First-principles data

With ωB97M-V//PBE0-D3(BJ), we obtain for the gas-phase reaction Ti(OMe)4 + H2O → Ti(OH)(OMe)3 + MeOH (remark: not checked against measurements; the saddle lies below the separated products; the barrier from the reactants' complex may be much higher) an apparent enthalpy barrier of the single step at 298 K, relative to infinitely separated reactants of 8.6 kJ mol⁻¹, a single-step Gibbs energy of the transition state relative to separated reactants at 298 K and 1 bar of 60 kJ mol⁻¹, a single-step Gibbs energy of the transition state relative to separated reactants at 500 K and 1 bar of 92 kJ mol⁻¹ and a single-step Gibbs energy of the transition state relative to separated reactants at 700 K and 1 bar of 122 kJ mol⁻¹.

Calculations on an In atom (neighbours O at 2.10, 2.12, 2.20 and 2.33 Å; nearest metal Zn at 3.15 Å; 2.35 Å from the defect) with the most spin in its sphere at an O vacancy holding one H (charge 0; as H on metal; the missing O was bonded to 1 In, 1 Ga and 1 Zn; nearest metals Ga at 1.9 Å, Zn at 2.3 Å, In at 2.3 Å, Zn at 2.7 Å and In at 3.2 Å) in amorphous InGaZnO4 of low density (5.24 g/cm³) with r²SCAN (remark: not checked against measurements; a learned potential made the glass; it may ionize in a larger cell; this method's Ga and In couplings were 30 to 70% too small in two measured radicals; the isotropic part lacks core polarization; this form is never the stable one in HSE06) yield a ¹¹⁵In isotropic hyperfine coupling constant of 6834 MHz, a principal value of A(¹¹⁵In) with the smallest magnitude of 6750 MHz, a ¹¹⁵In hyperfine coupling tensor principal component (intermediate in magnitude) of 6758 MHz and a principal ¹¹⁵In hyperfine coupling constant of greatest magnitude of 6994 MHz.

Calculations on Br on N's site in wurtzite GaN (space group P63mc) with r2SCAN with HSE06 band edges (remark: a further charge may be stable) yield a most positive stable charge of 2 e and a lower limit of the stable charge states of 0.00 e.

Calculations on a vacancy of B in cubic BAs (space group F-43m) (net spin 1 μB at charge -2 and 0 μB at charge -3) with HSE06 yield a configuration-coordinate difference ΔQ between the q = -2 and q = -3 equilibrium geometries of 1.41 amu^½ Å and a largest atomic displacement between the -2 and -3 charge states of 0.08 Å.

With vdW-DF2, we obtain for TiCl₄ adsorbed on the clean β-Mo₂N(001) surface (not dissociated, surface concentration 0.69E14 cm-2) (remark: the same calculation in r2SCAN+rVV10 missed its lab check; the surface is metastable, as it has a lower form) an energy of adsorption, negative when adsorption is favorable of -3.12 eV.

With r²SCAN, we obtain for zinc- and silicon-codoped wurtzite GaN, with 16.7% and 16.7% of cation sites occupied, respectively ((0001) film, εxx = εyy = -2%, single SQS cell (Ga₃₂Zn₈Si₈N₄₈)) (remark: not checked against measurements) a basal-plane static dielectric constant at fixed strain of 9.42 and a static dielectric constant along c at fixed strain of 10.79.

With transition-state theory with Eckart tunneling on ωB97M-V//ωB97X-D3(BJ), we obtain for the vapor-phase ligand metathesis of Ir(CH₂CHCH₂)(CO)₃ with Al(CH₃)₃ giving Ir(CH₃)(CO)₃ and Al(CH₂CHCH₂)(CH₃)₂ (remark: not checked against measurements; part of the path wasn't followed, so the barrier may be higher; a lower saddle may exist) a log10(k∞/cm³ molecule⁻¹ s⁻¹) at 100 °C of -25.5, a log10(k∞/cm³ molecule⁻¹ s⁻¹) at 200 °C of -23.4, a log10(k∞/cm³ molecule⁻¹ s⁻¹) at 300 °C of -22.0 and a log10(k∞/cm³ molecule⁻¹ s⁻¹) at 400 °C of -21.0.

Calculations on an O atom (bonded to 2 In and 1 Zn at 1.90 to 2.08 Å) in amorphous oxide with a metal composition of In:Ga:Zn = 3:1:2 (undefected host, quenched structure no. 7) with HSE06 on r2SCAN geometries (remark: such values missed their lab check; a learned potential made the glass) yield a NQCC C_Q for ¹⁷O of 4.59 MHz.

With HSE06 on r2SCAN+rVV10 geometries, we obtain for layered hexagonal AlN co-doped with 4.17 cat% Mg and 4.17 cat% Ti, held flat (fully relaxed, single Al₄₄Mg₂Ti₂N₄₈ SQS) (remark: this method missed its lab check) a theoretical band gap (counting any defect levels) of 3.09 eV.

With r²SCAN, we obtain for a Ga atom (with a share of the trapped electrons; neighbours O at 1.89, 1.90 and 1.99 Å; nearest metal Ga at 2.45 Å; 3.46 Å from the defect) at interstitial H (charge -1; as a hydroxyl; nearest metals Ga at 2.4 Å, Zn at 2.7 Å, Ga at 2.9 Å, In at 3.1 Å and In at 3.2 Å) in amorphous oxide with a metal composition of In:Ga:Zn = 1:3:2 (remark: a learned potential made the glass; metals trap two of the electrons, and in HSE06 such forms are almost never as stable as charge +1; includes a lasting rearrangement of the glass) an increase in s-electron count within the atomic sphere relative to the same atom without the defect of 0.18.

Calculations on H_i in a-In-Ga-Zn-O (In:Ga:Zn = 4:2:3) (independent structural model 5 with 168 atoms) with HSE06 (remark: a learned potential made the glass; not checked against measurements; the RPA puts such levels lower in energy) yield a (+1/-1) transition level below the conduction band minimum (most stable site for each charge state, hydride only for charge -1) of -1.13 eV.

Calculations on an O atom (bonded to 3 In and 1 Zn at 2.00 to 2.61 Å) in amorphous In-Ga-Zn oxide (In:Ga:Zn = 2:1:2) (defect-free, quenched sample 3) with LAK on r2SCAN geometries (remark: such values missed their lab check; a learned potential made the glass) yield a NQCC C_Q for ¹⁷O of 2.96 MHz.